Task: estimate the rev-vdW-DF2 result for the band of the antisymmetric C-H stretch of CH2 bonded to two C (mixed with the antisymmetric C-H stretch of CH2 bonded to C and Si; one mode per cell) at the reacting site after the step O-H* + Si(nPr)(OMe)3 → O-Si(nPr)(OMe)2* + MeOH on a-SiO<sub>2</sub> terminated by OH at an areal density of 4.1 nm⁻² (cell area 1.5 nm²) (remark: not checked against measurements; one small patch, and a learned potential made the glass; the product may have lower forms).
Answer: IR band intensity per simulation cell (electric field along the surface normal) 3.5 km/mol

Task: estimate the r²SCAN+rVV10 result for the band of the Al-N stretch of NH2 bonded to Al (mixed with the motion of the slab's own bonds; one mode per cell) at the reacting site after the step N-H* + Hf(NMe2)4 → N-Hf(NMe2)3* + HNMe2 on saturated AlN(10-10) with one Al–NH<sub>2</sub> bond per topmost Al and one N–H bond per topmost N (cell area 0.9 nm²) (remark: not checked against measurements; noisy force constants; the product may have lower forms).
Answer: IR band intensity per simulation cell (electric field along the surface normal) 16 km/mol

Q: What does r²SCAN+rVV10 give for the band of the symmetric B-H stretch of BH2 bonded to Si (one mode per cell) at the reacting site after the step BH3(g) → BH2* + H* (at two bonded surface atoms (bare Si and bare Si)) on H/Si(110) (H-capped everywhere but the reacting site) (cell area 1.3 nm²) (remark: not checked against measurements; this method's intensities are noisy on Si and Ge, and weak ones by twofold or more; the product may have lower forms)?
A: The IR band intensity per simulation cell (electric field along the surface normal) is 35 km/mol.

Task: estimate the GGA-PBEsol result for the band of the symmetric Cu-N stretch of NH bonded to C and two Cu (one mode per cell) at the reacting site after the step aniline → NHPh* + H* (aniline dissociates at a bond to H) on pristine Cu(111) (cell area 0.9 nm²) (remark: not checked against measurements; the product may have lower forms).
Answer: IR band intensity per simulation cell (electric field along the surface normal) 4.6 km/mol

Task: estimate the GGA-PBEsol result for the band of the antisymmetric C-H stretch of CH3 bonded to Si (mixed with the antisymmetric C-H stretch of CH3 bonded to N; 5 modes per cell) at the reacting site after the step O-H* + SiMe2(NMe2)2 → O-SiMe2(NMe2)* + HNMe2 on hydroxyl-terminated monoclinic HfO<sub>2</sub>(-111) with 2.3 terminal and 2.3 bridged OH per nm² (cell area 1.3 nm²) (remark: not checked against measurements; the product may have lower forms; rough, from few k-points).
Answer: IR band intensity per simulation cell (sum over both field directions parallel to the surface) 31 km/mol

Task: estimate the HSE06-D3(BJ) result for the band of the O-H stretch of hydrogen-bonded OH bonded to two Al (one mode per cell) at the reacting site before the step O-H* + SiMe3Cl → O-SiMe3* + HCl on hydroxylated (0001) surface of α-Al<sub>2</sub>O<sub>3</sub> at a bridging OH coverage of 15.3 nm⁻² (cell area 1.4 nm²) (remark: not checked against measurements).
Answer: IR band intensity per simulation cell (electric field along the surface normal) 0.4 km/mol

Task: estimate the r²SCAN+rVV10 result for the band of the rock of CH2 bonded to C and Si (mixed with the rock of CH3 bonded to C; the higher in wavenumber of 2 such; one mode per cell) at the reacting site after the step N-H* + Si(nPr)Cl3 → N-Si(nPr)Cl2* + HCl on β-Si<sub>3</sub>N<sub>4</sub>(0001) with 6.0 NH<sub>2</sub>/nm² and 6.0 NH/nm² (cell area 1.5 nm²) (remark: not checked against measurements; the product may have lower forms).
Answer: IR band intensity per simulation cell (electric field along the surface normal) 0.1 km/mol

Q: What does GGA-PBEsol give for the band of the antisymmetric Hf-Cl stretch of Cl bonded to Hf (2 modes per cell) at the reacting site after the step Ge-H* + HfCl4 → Ge-HfCl3* + HCl on hydrogen-terminated germanium (111) with one hydrogen atom on every surface atom (cell area 1.2 nm²) (remark: not checked against measurements; the product may have lower forms)?
A: The IR band intensity per simulation cell (electric field along the surface normal) is 0.0 km/mol.

Task: estimate the GGA-PBEsol result for the band of the bend of NH bonded to three Ga (the higher in wavenumber of 2 such; 10 modes per cell) on saturated GaN(10-10) with one Ga–OH bond per topmost Ga and one N–H bond per topmost N (cell area 1.0 nm²) (remark: not checked against measurements).
Answer: IR band intensity per simulation cell (electric field along the surface normal) 63 km/mol